Computed values

SrNiSnGe₂ in I4mm was studied in r2SCAN meta-GGA, where its nearest neighbours (Ni–Ge) equals 2.42 Å, its nearest neighbours (Ni–Sn) equals 2.54 Å and its nearest neighbours (Sr–Sn) equals 3.32 Å. Within r²SCAN+rVV10, KAuUSe₃ in Cmcm is found to have a nearest neighbours (Au–Se) of 2.55 Å, a nearest neighbours (U–Se) of 2.88 Å and a nearest neighbours (K–Se) of 3.31 Å. Ba₃Ce₂UN₆ in C2/m was studied in r2SCAN meta-GGA, where its nearest neighbours (U–N) equals 2.28 Å, its nearest neighbours (Ce–N) equals 2.45 Å and its nearest neighbours (Ba–N) equals 2.87 Å. MnSb₄ in C2/m was studied in r²SCAN+rVV10, where its nearest neighbours (Mn–Sb) equals 2.74 Å. Within r2SCAN meta-GGA, EuBi(PO₄)₂ in I4̄m2 is found to have a nearest neighbours (P–O) of 1.54 Å, a nearest neighbours (Eu–O) of 2.39 Å and a nearest neighbours (Bi–O) of 2.41 Å. Within r²SCAN+rVV10, Li₂HgGa₂I₆ in P1̄ is found to have a nearest neighbours (Hg–Ga) of 2.53 Å, a nearest neighbours (Ga–I) of 2.62 Å and a nearest neighbours (Li–I) of 2.72 Å. Within r²SCAN+rVV10, Sn₃AsSe₂ in I4/mmm is found to have a nearest neighbours (Sn–As) of 2.89 Å and a nearest neighbours (Sn–Se) of 2.93 Å. Within r2SCAN meta-GGA, CaPd₅Bi₂ in I4/mmm is found to have a nearest neighbours (Pd–Bi) of 2.76 Å and a nearest neighbours (Ca–Pd) of 2.93 Å. Within r2SCAN meta-GGA, ScCuGe₂ in Cmcm is found to have a nearest neighbours (Cu–Ge) of 2.27 Å and a nearest neighbours (Sc–Ge) of 2.97 Å. Within r2SCAN meta-GGA, NiPd14Te in Amm2 is found to have a nearest neighbours (Ni–Pd) of 2.71 Å, a nearest neighbours (Pd–Te) of 2.71 Å and a nearest neighbours (Pd–Pd) of 2.73 Å. Cs₂PdH₂ in I4/mmm was studied in r²SCAN+rVV10, where its nearest neighbours (Pd–H) equals 1.69 Å and its nearest neighbours (Cs–H) equals 3.07 Å. Within r²SCAN+rVV10, C₈H₆FNO in P2₁ is found to have a nearest neighbours (H–N) of 1.02 Å, a nearest neighbours (C–H) of 1.08 Å, a nearest neighbours (C–O) of 1.23 Å, a nearest neighbours (C–F) of 1.36 Å and a nearest neighbours (C–C) of 1.38 Å. Fe₆Pd₅Au in Immm was studied in r2SCAN meta-GGA, where its nearest neighbours (Fe–Pd) equals 2.67 Å and its nearest neighbours (Pd–Au) equals 2.71 Å. Within r²SCAN+U, CrTcO₄Cl in P1̄ is found to have a nearest neighbours (Tc–O) of 1.75 Å, a nearest neighbours (Cr–O) of 1.94 Å and a nearest neighbours (Cr–Cl) of 2.35 Å. Cs₂AuIF₈ in Immm was studied in r2SCAN meta-GGA, where its nearest neighbours (Au–F) equals 1.94 Å, its nearest neighbours (I–F) equals 2.03 Å and its nearest neighbours (Cs–F) equals 3.03 Å. ZrSb in P2₁3 was studied in r2SCAN meta-GGA, where its nearest neighbours (Zr–Sb) equals 2.96 Å. KPbCr₂F₉ in Pnma was studied in r²SCAN+U, where its nearest neighbours (Cr–F) equals 1.88 Å, its nearest neighbours (Pb–F) equals 2.42 Å and its nearest neighbours (K–F) equals 2.72 Å. Within r2SCAN meta-GGA, TiAt₂O₇ in Cmcm is found to have a nearest neighbours (Ti–O) of 1.90 Å and a nearest neighbours (At–O) of 1.97 Å. Within r2SCAN meta-GGA, K₂Cr₂PuS₆ in C2/m is found to have a nearest neighbours (Cr–S) of 2.44 Å, a nearest neighbours (Pu–S) of 2.68 Å and a nearest neighbours (K–S) of 3.12 Å. Within r²SCAN+rVV10, RaAg₆Cl₈ in R3̄ is found to have a nearest neighbours (Ag–Cl) of 2.53 Å and a nearest neighbours (Ra–Cl) of 3.22 Å. Within r2SCAN meta-GGA, PrNiC₂ in Amm2 is found to have a nearest neighbours (C–C) of 1.36 Å, a nearest neighbours (Ni–C) of 1.96 Å and a nearest neighbours (Pr–C) of 2.78 Å. Pr₃Ni₄Ge₄ in Immm was studied in r2SCAN meta-GGA, where its nearest neighbours (Ni–Ge) equals 2.38 Å, its nearest neighbours (Ni–Ni) equals 2.38 Å, its nearest neighbours (Pr–Ge) equals 3.16 Å and its nearest neighbours (Pr–Ni) equals 3.16 Å. Within r2SCAN meta-GGA, Ni2Cu in I4/mmm is found to have a nearest neighbours (Ni–Ni) of 2.42 Å and a nearest neighbours (Cu–Cu) of 2.48 Å. Within r2SCAN meta-GGA, Mg₆Ag₂In in Immm is found to have a nearest neighbours (Mg–Ag) of 2.71 Å, a nearest neighbours (Ag–In) of 2.84 Å and a nearest neighbours (Mg–In) of 3.02 Å.